SrCu2Ge2 (I4/mmm, #139) by r²SCAN => shear modulus of elasticity 48 GPa, Young's modulus of elasticity 120 GPa
Er2CoSbI2 (P3m1, #156) by HSE06 (remark: 4f levels left out) => theoretical smallest direct band-gap energy Eg,dir 1.49 eV, theoretical energy gap including spin-orbit interaction 1.07 eV
CaYCrNbO6 (Pc, #7) by r²SCAN => V/N 11.6 Å³ per atom
CsMo30Sb12P24 (Pm, #6) by r²SCAN+rVV10 => flatness of the Wulff polyhedron 9.21, dominant facet family's share of the equilibrium crystal shape (ECS) area 83 %, ⟨γ⟩_Wulff 0.41 J/m^2, sphericity Ψ of the equilibrium particle shape 0.45
InCrNbO7 (Pca21) by G0W0 from r²SCAN => theoretical electronic energy gap Eg in the G0W0 approximation 3.71 eV
MoB2O6(010) (P2/c, #13) by r²SCAN+U+rVV10 => surface energy 0.32 J/m^2
Ti8C3N4 (P4_332, #212) by r²SCAN => shear modulus of elasticity 171 GPa, Young's modulus of elasticity 417 GPa
alumotantite (AlTaO4), (001) slab by r²SCAN => surface energy 1.34 J/m^2
Li4CdGe2TeSe6 (Cc, #9) by r²SCAN => formation energy -0.87 eV/atom
Ba2Sr4Hf3O10S2 (Cmce, #64) by G0W0 from r²SCAN, before the exciton => theoretical G₀W₀ quasiparticle gap (excitonic effects neglected) 4.94 eV
IrAlSi (Cmce) by r²SCAN => V/N 14.9 Å³ per atom
Cs2NaGdHF5 (Amm2) by r²SCAN => density ρ 4.75 g/cm³, E_hull (compound itself excluded from the hull) 19 meV/atom, crystal binding energy relative to isolated atoms 4.34 eV/atom
SrCa3CdO5 (R3m, #160) by r²SCAN => shear modulus of elasticity 65 GPa, Young's modulus of elasticity 165 GPa
Cs5K24 (I-43m, #217) by r²SCAN => V/N 84.2 Å³ per atom
W2FeB2(011) (Immm, #71) by r²SCAN => E_vac − EF 4.62 eV
V5Cr2Hg2 (I4/mmm) by r²SCAN => density ρ 9.18 g/cm³, crystal binding energy relative to isolated atoms 3.36 eV/atom, DOS at the Fermi level 0.944 per eV per atom
4H-GaN (P6_3mc, #186) by HSE06 => theoretical E_gap 3.10 eV; vs experiment: GaN (phase not stated): band gap 3.4 eV (direct, approximate)
Cd15PdTe15 (Pmn2_1, #31) by HSE06 => theoretical E_gap 0.95 eV
ThSiSeS3 (C2) by HSE06 => theoretical smallest direct band-gap energy Eg,dir 2.72 eV, theoretical energy gap including spin-orbit interaction 2.66 eV
CuFeMo2O8 (C2/c, #15) by r²SCAN+U => density ρ 4.34 g/cm³, E_hull (compound itself excluded from the hull) 29 meV/atom
Ti2Ru4AlSi(113) (P4/mmm, #123) by r²SCAN => E_vac − EF 4.20 eV
Cs3Zn3BiP2 (Cmcm), (100) surface by r²SCAN => surface energy 0.30 J/m^2
Zn2PI (I-42d, #122), zinc-site lithium by r²SCAN, against HSE06's band edges => acceptor level above the VBM 0.75 eV, deepest defect level measured from the nearest band edge 0.75 eV
Cr8Mn (I4/mmm, #139) by r²SCAN => formation energy 0.02 eV/atom